First-principles data

Task: estimate the HSE result for MgPb3S3Se (space group R3m).
Answer: minimum optical phonon frequency ω_min at the Γ point (imaginary modes negative) 37.31 cm⁻¹